First-principles data

Calculations on the reaction CH3NC(CH3)NCH2* + O* → CH3NC(CH3)NCH* + OH* on the Ni(111) surface with harmonic transition-state theory on rev-vdW-DF2 (remark: this method missed its lab check on barriers) yield a log10 of the forward rate constant in site⁻¹ s⁻¹ at 200 °C and unit coverages of 1.6, a log10 of the forward rate constant in site⁻¹ s⁻¹ at 300 °C and unit coverages of 3.7, a log10 of the forward rate constant in site⁻¹ s⁻¹ at 400 °C and unit coverages of 5.2 and a log10 of the backward rate constant in site⁻¹ s⁻¹ at 300 °C and unit coverages of 4.2. Calculations on the reaction Al(C2H5)(acac)* → Al(acac)* + C2H5* on Al/Sc-terminated Al3Sc(111) (acac: acetylacetonate) with harmonic transition-state theory on rev-vdW-DF2 (remark: this method missed its lab check on barriers) yield a log10 k_f(200 °C) in s⁻¹ of 2.8, a log10 k_f(300 °C) in s⁻¹ of 4.7, a log10 k_f(400 °C) in s⁻¹ of 5.9 and a log10 of the backward rate constant in site⁻¹ s⁻¹ at 300 °C and unit coverages of 7.5. Calculations on the reaction Al(N(CH3)2)Cl* → Al(N(CH3)2)* + Cl* on Al/Ni-terminated NiAl(110) with harmonic transition-state theory on rev-vdW-DF2 (remark: this method missed its lab check on barriers) yield a log10 k_f(200 °C) in s⁻¹ of 3.4, a log10 k_f(300 °C) in s⁻¹ of 5.3, a log10 k_f(400 °C) in s⁻¹ of 6.6 and a log10 of the backward rate constant in site⁻¹ s⁻¹ at 300 °C and unit coverages of 12.3. With harmonic transition-state theory on r2SCAN+rVV10//rev-vdW-DF2, we obtain for the reaction CH3C(O)CHCHC(CC)CC* + O* → CH2C(O)CHCHC(CC)CC* + OH* on the Ru(10-11) surface (remark: the same calculation in rev-vdW-DF2 missed its lab check on barriers; the barrier may be too low, as DFT didn't follow the whole path; the barrier may be far too high, as the path may not begin at the reactant's lowest pose) a log10 of the forward rate constant in site⁻¹ s⁻¹ at 200 °C and unit coverages of -0.9, a log10 of the forward rate constant in site⁻¹ s⁻¹ at 300 °C and unit coverages of 1.5, a log10 of the forward rate constant in site⁻¹ s⁻¹ at 400 °C and unit coverages of 3.1 and a log10 of the backward rate constant in site⁻¹ s⁻¹ at 300 °C and unit coverages of 1.5. Calculations on SiHN(C(CH3)(NCH3))(CH3)* → SiN(C(CH3)(NCH3))(CH3)* + H* on the Rh(111) surface with harmonic transition-state theory on RPBE//rev-vdW-DF2 (remark: no saddle, as the path falls straight to the products) yield a log10 k_f(200 °C) in s⁻¹ of 13.0, a log10 k_f(300 °C) in s⁻¹ of 13.1, a log10 k_f(400 °C) in s⁻¹ of 13.1 and a log10 of the backward rate constant in site⁻¹ s⁻¹ at 300 °C and unit coverages of 7.9. Calculations on the reaction Mo(NH2)Cl2* → MoCl2* + NH2* on Mo/N-terminated β-Mo2N(001) with harmonic transition-state theory on optB88-vdW//rev-vdW-DF2 (remark: the same calculation in rev-vdW-DF2 missed its lab check on barriers) yield a log10 k_f(200 °C) in s⁻¹ of 5.8, a log10 k_f(300 °C) in s⁻¹ of 7.1, a log10 k_f(400 °C) in s⁻¹ of 8.0 and a log10 of the backward rate constant in site⁻¹ s⁻¹ at 300 °C and unit coverages of 8.5. Calculations on the reaction CCHCHCO* → CCCHCO* + H* on W(110) with harmonic transition-state theory on RPBE//rev-vdW-DF2 yield a log10 k_f(200 °C) in s⁻¹ of 2.3, a log10 k_f(300 °C) in s⁻¹ of 4.2, a log10 k_f(400 °C) in s⁻¹ of 5.6 and a log10 of the backward rate constant in site⁻¹ s⁻¹ at 300 °C and unit coverages of 2.7. Calculations on the reaction Co(Cp)* + H* → Co* + CpH* on Co/Si-terminated CoSi(100) with harmonic transition-state theory on rev-vdW-DF2 (remark: this method missed its lab check on barriers; the saddle is only one stage's, and another may be higher; DFT didn't follow the whole path) yield a log10 of the forward rate constant in site⁻¹ s⁻¹ at 200 °C and unit coverages of -20.4, a log10 of the forward rate constant in site⁻¹ s⁻¹ at 300 °C and unit coverages of -14.8, a log10 of the forward rate constant in site⁻¹ s⁻¹ at 400 °C and unit coverages of -10.8 and a log10 of the backward rate constant in site⁻¹ s⁻¹ at 300 °C and unit coverages of 0.0. With harmonic transition-state theory on r2SCAN+rVV10//rev-vdW-DF2, we obtain for CHOH(a) → COH(a) + H(a) on the (110) face of CsCl-prototype RuSi terminated by both Ru and Si (remark: the same calculation in rev-vdW-DF2 missed its lab check on barriers) a log10 k_f(200 °C) in s⁻¹ of 7.2, a log10 k_f(300 °C) in s⁻¹ of 8.2, a log10 k_f(400 °C) in s⁻¹ of 8.8 and a log10 of the backward rate constant in site⁻¹ s⁻¹ at 300 °C and unit coverages of 8.3. Calculations on HCN(ads) → CH(ads) + N(ads) on RhAl(110) with mixed Al/Rh termination with harmonic transition-state theory on RPBE//rev-vdW-DF2 yield a log10 k_f(200 °C) in s⁻¹ of -6.1, a log10 k_f(300 °C) in s⁻¹ of -2.8, a log10 k_f(400 °C) in s⁻¹ of -0.5, a log10 of the backward rate constant in site⁻¹ s⁻¹ at 300 °C and unit coverages of 5.2 and a log10 γ at 300 °C, γ = reaction probability per gas-surface collision of -15.0. With harmonic transition-state theory on r2SCAN+rVV10//rev-vdW-DF2, we obtain for the reaction Ir(EtCp)(cod)* → Ir(cyclo[CCH2CH2CHCHCH2CH2CH])(EtCp)* + H* on Ir(111) precovered with 5.0 O per nm² (1.61 nm² cell, cod: 1,5-cyclooctadiene) (remark: the same calculation in rev-vdW-DF2 missed its lab check on clean surfaces' barriers; the barrier may be too high, as the path starts above the reactants' lowest state; may be too fast, as any rise to the separated fragments isn't counted) a log10 k_f(200 °C) in s⁻¹ of 6.3, a log10 k_f(300 °C) in s⁻¹ of 7.5 and a log10 k_f(400 °C) in s⁻¹ of 8.4. With harmonic transition-state theory on RPBE//rev-vdW-DF2, we obtain for dissociation of adsorbed SiH3Cl into SiH3* and Cl* on Si-terminated CoSi2(111) (remark: the reactant is unbound in this method, so this means little) a log10 k_f(200 °C) in s⁻¹ of 1.5, a log10 k_f(300 °C) in s⁻¹ of 3.3 and a log10 k_f(400 °C) in s⁻¹ of 4.6. With harmonic transition-state theory on optB88-vdW//rev-vdW-DF2, we obtain for the reaction TiF* → Ti* + F* on Si-terminated C54-TiSi2(111) precovered with 8.8 Si per nm² (A = 1.36 nm²) (remark: the same calculation in rev-vdW-DF2 missed its lab check on clean surfaces' barriers; the surface itself rearranges; no saddle was found on the path) a log10 k_f(200 °C) in s⁻¹ of 2.9, a log10 k_f(300 °C) in s⁻¹ of 4.7, a log10 k_f(400 °C) in s⁻¹ of 6.0 and a log10 of the backward rate constant in site⁻¹ s⁻¹ at 300 °C and unit coverages of 11.8. Calculations on the reaction Ta(N(CH3)2)2(NH)* → Ta(N(CH3)2)2N* + H* on N-terminated ε-TaN(10-11) with harmonic transition-state theory on r2SCAN+rVV10//rev-vdW-DF2 (remark: the same calculation in rev-vdW-DF2 missed its lab check on barriers) yield a log10 k_f(200 °C) in s⁻¹ of 4.0, a log10 k_f(300 °C) in s⁻¹ of 5.5, a log10 k_f(400 °C) in s⁻¹ of 6.6 and a log10 of the backward rate constant in site⁻¹ s⁻¹ at 300 °C and unit coverages of -2.4. Calculations on dissociation of adsorbed CH3CH2CHC into CH3CHCHC* and H* on Al-terminated Al3Ti(110) with harmonic transition-state theory on optB88-vdW//rev-vdW-DF2 (remark: the same calculation in rev-vdW-DF2 missed its lab check on barriers) yield a log10 k_f(200 °C) in s⁻¹ of 2.2, a log10 k_f(300 °C) in s⁻¹ of 4.2, a log10 k_f(400 °C) in s⁻¹ of 5.6 and a log10 of the backward rate constant in site⁻¹ s⁻¹ at 300 °C and unit coverages of 5.9. With harmonic transition-state theory on rev-vdW-DF2, we obtain for the reaction WF6* + H* → WF5* + HF* on Si-terminated tetragonal WSi2(112) (remark: this method missed its lab check on barriers; only an estimate, as no saddle converged; further bonds break past the saddle) a log10 of the forward rate constant in site⁻¹ s⁻¹ at 200 °C and unit coverages of -4.0, a log10 of the forward rate constant in site⁻¹ s⁻¹ at 300 °C and unit coverages of -1.3, a log10 of the forward rate constant in site⁻¹ s⁻¹ at 400 °C and unit coverages of 0.6 and a log10 of the backward rate constant in site⁻¹ s⁻¹ at 300 °C and unit coverages of 5.3.